Simulation summary

| compound | symmetry | system | theory | remark | result |
|---|---|---|---|---|---|
| Rb2TaNbO6 | Imm2 | sheared by +2.25% between the [010] and [100] axes | GGA-PBEsol | - | energy relative to the unstrained cell 2.156 meV/atom; shear stress 2.313 GPa |
| LiYbAg2Sb2 | P-3m1 | (0001) biaxial strain, ε = -3% | GGA-PBEsol | - | energy relative to the unstrained cell 14.77 meV/atom; mean in-plane stress, positive in tension -3.761 GPa |
| LaAuCuGa2 | P4/nmm | +1% biaxial strain in the (001) plane, other dimensions held | r²SCAN | doubtful | energy relative to the unstrained cell 2.493 meV/atom |
| YRhH6 | R-3m | [0001] axis strained uniaxially by -1% | SevenNet-0 (machine-learned potential) | - | energy relative to the unstrained cell 0.278 meV/atom; uniaxial stress, positive in tension -1.026 GPa |
| alpha-titanium | - | (11-20) biaxial strain, ε∥ = +1%, ε⊥ = 0 | spline MEAM (force field) | - | energy relative to the unstrained cell 2.689 meV/atom; mean in-plane stress, positive in tension 2.413 GPa |
| Cd6LaSc | P4/mmm | (001) biaxial strain, ε = +0.8% | PET-OMAD-S (machine-learned potential) | - | energy relative to the unstrained cell 0.436 meV/atom; mean in-plane stress, positive in tension 0.392 GPa |
| cubic double perovskite barium yttrium niobate | - | [111] axis strained uniaxially by +1% | MACE-MPA-0+D3(BJ) (machine-learned potential) | - | energy relative to the unstrained cell 0.756 meV/atom; uniaxial stress, positive in tension 1.558 GPa |
| HfMnC | P-62m | (0001) biaxial strain, ε∥ = -2.4%, ε⊥ = 0 | PET-OMat-S (machine-learned potential) | - | energy relative to the unstrained cell 25.83 meV/atom; mean in-plane stress, positive in tension -16.01 GPa |